Calculated properties

HfN in Fm-3m, Cl trapped at a vacancy of Hf, Cl next to 6 N and 4 Hf, including the vacancy's formation, Cl taken from Cl2 gas, removed Hf referred to the pure element; PBEsol on rescaled r2SCAN geometries (remark: not checked against measurements); dissolution energy neglecting zero-point vibrations 5.59 eV; solution energy including r2SCAN zero-point energy 5.63 eV
amorphous indium gallium oxide with an atomic In:Ga ratio of 1:1, Ga atom (bonded to 4 O; 3.88 Å from the defect) at interstitial H (charge -1; as a hydroxyl; nearest metals Ga at 2.3 Å, Ga at 2.5 Å, In at 2.6 Å, Ga at 2.6 Å and In at 2.9 Å); r2SCAN (remark: not checked against measurements; a learned potential made the glass; metals trap two of the electrons, and in HSE06 such forms are almost never as stable as charge +1; includes a lasting rearrangement of the glass; without the cell's charged background, about 0.2 eV higher per unit of positive charge; with the core hole its sign may differ); Ga 1s XPS binding energy shift (initial-state approximation) referenced to the mean of all Ga sites in the defect-free film 0.01 eV; initial-state Ga 1s core-level binding energy shift relative to the same atom in the defect-free structure -0.30 eV